## ScSbO4 (001) (space group P21/c), film thickness 10.5 Å
SCAN+rVV10 results
electron affinity: 4.53 eV

## NaBeP (space group P-6m2), (11-20) surface, 14.6 Å film
HSE06 results
electron affinity: 3.15 eV

## BiGaO3 (space group Pmc21), (010) surface, 5.9 Å film
HSE06 results
electron affinity: 3.22 eV

## hexagonal Gd2O2S (space group P-3m1), (11-20) surface, 3.8 Å film
PBEsol results
electron affinity: 2.54 eV

## Hg3S2Se (11-20) (space group P3m1), film thickness 6.3 Å
WC results
electron affinity: 4.14 eV

## Sr2Zr3O8 (110) (space group C2/m), film thickness 11.2 Å
HSE06 results
electron affinity: 1.33 eV

## scandium sesquitelluride (0001) (space group R-3c), film thickness 6.6 Å
HSE06 results
electron affinity: 3.78 eV

## LiSnBr3 (space group Cmc21), 2D sheet, number of layers: 2
rev-vdW-DF2 results
electron affinity: 3.94 eV

## B4CO4, (110) surface slab, ≈12-Å-thick layer, indices in the ordered crystal's lattice basis
HISS results
electron affinity: 2.06 eV

## ordered Mg0.5Zn0.5Se (100) (space group Pmn21), film thickness 6.1 Å
LDA results
electron affinity: 3.88 eV

## InAsF6 (11-20) (space group R-3), film thickness 7.6 Å
PBEsol results
electron affinity: 4.16 eV

## CoAsO4 (space group C2/m), 2D sheet, 1 layer thick
r2SCAN+D3(BJ) results
electron affinity: 5.69 eV

## Hg2Zn3SeTe4 (space group R3m), (11-20) surface, 8.7 Å film
HISS results
electron affinity: 3.81 eV

## PdCuBr6 (space group C2/m), 2D sheet, 1 layer thick
r2SCAN+rVV10 results
electron affinity: 5.98 eV

## Sr2PtNiO6 (space group R-3), (11-20) surface, 5.6 Å film
r2SCAN results
electron affinity: 4.89 eV

## ordered Ba0.5Sr0.5Te (10-10) (space group R-3m), film thickness 8.3 Å
HSE06 results
electron affinity: 2.92 eV

## InGa3N2Sb2 (11-20) (space group R3m), film thickness 3.8 Å
PBEsol results
electron affinity: 3.79 eV

## KLi2LuSb2 (11-20) (space group P-3m1), film thickness 4.6 Å
rMS-RPBEl results
electron affinity: 2.27 eV

## YAgSSe (10-11) (space group R-3m), film thickness 11.2 Å
HISS results
electron affinity: 3.52 eV

## digallium tetraiodide (100) (space group C2), film thickness 20.6 Å
r2SCAN+rVV10 results
electron affinity: 3.89 eV

## Ge2SeTe (space group Cm), (010) surface, 10.1 Å film
HSE06 results
electron affinity: 4.04 eV

## SnGeSeTe (11-20) (space group R3m), film thickness 6.3 Å
PBEsol results
electron affinity: 4.22 eV

## KCdAs (100) (space group P4/nmm), film thickness 4.5 Å
optB88-vdW results
electron affinity: 1.62 eV

## Sr2Cu2ZnO2S2 (100) (space group I4/mmm), film thickness 7.9 Å
MS-PBEl results
electron affinity: 3.08 eV